Simulation summary

Calculations on a Ga atom (in a molecule with no bond to the surface; bonded to 3 C) of intact adsorbed GaEt3 on bare CoSi2(111), ending in a Si-Co-Si trilayer (coverage 0.91 per nm²) with r2SCAN ΔSCF on r2SCAN+rVV10 geometries (remark: its lab check passed, but had no case like this; its calibration, in a metal, may not carry over; at best metastable, as a reacted form is lower; a charge-transfer final state, so the main line may lie higher) yield a BE(Ga 2p3/2) relative to the Fermi edge with single-line experimental calibration of 1115.05 eV.

With r2SCAN ΔSCF on r2SCAN+rVV10 geometries, we obtain for a Ga atom (in C2H7GaNO; bonded to O and N, and to 2 O of the surface) of the adsorbed product of the step O-Ga(NMe2)2* + H2O → O-Ga(NMe2)(OH)* + HNMe2 (earlier: Ga(NMe2)3 monomer binds at O-H and loses NMe2 as HNMe2) on hydroxylated wurtzite ZnO(0001), with 5.6 bridging OH per nm² (coverage 0.92 per nm²) (remark: its lab check passed, but had no case like this; the slab has an unscreened polarization field; the slab's own field lowers the top's lines by roughly 0.2 eV against the substrate's; its calibration, in a metal, may not carry over; the product may have lower forms) a BE(Ga 2p3/2) relative to E_vac of the surface prior to adsorption (single-line experimental calibration) of 1119.87 eV.